Task: estimate the r2SCAN+rVV10 result for trigonal HfSe2(0001) deposited on rhombohedral YOF(0001).
Answer: work of separation (WoS) 0.347 J/m2, shortest distance across the interface 3.31 angstrom and interfacial dipole shift -0.448 eV

Task: estimate the r2SCAN result for bismuth tantalate (BiTaO4) (space group Pnna).
Answer: incompressibility 105 GPa

Task: estimate the r2SCAN with HSE06 band edges result for the Yb/ZnS(110) interface (remark: this method failed a lab check: a barrier's change between two contacts on one III–V crystal; this method failed a lab check: a barrier's change between two nitrides or other such compounds on Si or Ge).
Answer: electron Schottky barrier 0.810 eV and hole Schottky barrier 2.55 eV

Task: estimate the r2SCAN+rVV10 result for orthorhombic CrB(010) deposited on hexagonal Ru(10-10).
Answer: work of separation (WoS) 5.75 J/m2, shortest distance across the interface 2.02 angstrom and interfacial contact potential 0.209 eV

Task: estimate the r2SCAN+rVV10 with HSE06 band edges result for cubic ZrN(100) on top of cubic SrO(100) (remark: this method failed a lab check: a barrier's change between two metals on one substrate).
Answer: electron Schottky barrier 0.593 eV and hole Schottky barrier 4.18 eV

Task: estimate the r2SCAN+rVV10 result for hexagonal Mg(0001) deposited on rhombohedral Sr3P2O8(0001).
Answer: shortest distance across the interface 2.22 angstrom and interfacial dipole shift 2.77 eV

Q: What does r2SCAN+rVV10 with HSE06 band edges give for cubic Pt(111) on top of tetragonal RbAgO(110) (remark: this method failed a lab check: a barrier's change between two metals on one substrate)?
A: The electron Schottky barrier is 1.18 eV and the hole Schottky barrier is 1.70 eV.

Q: What does r2SCAN+rVV10 with HSE06 band edges give for hexagonal TaSi2(10-10) on top of tetragonal Rb2CaH4(001) (remark: this method failed a lab check: a barrier's change between two metals on one substrate)?
A: The electron Schottky barrier is 0.707 eV and the hole Schottky barrier is 3.72 eV.

Task: estimate the HSE06 with r2SCAN's spin-orbit shift result for YOI/SiH bilayer.
Answer: calculated E_g(bottom layer) 2.91 eV and calculated E_g(top layer) 4.44 eV

Task: estimate the r2SCAN result for MgB2O4 (space group C2/c).
Answer: volume 8 Å³/atom

Task: estimate the r2SCAN result for a-Sc0.8Al0.2O1.5/GaN (remark: a learned potential made the glass).
Answer: gate dielectric density 3.49 g/cm3 and ε_∞ of the gate dielectric 3.84

Q: What does r2SCAN give for a film of Pb3Ni on a-HfO2 (remark: a learned potential made the glass)?
A: The work function Φ of the detached electrode is 3.95 eV and the rigid work of separation is 0.267 J/m2.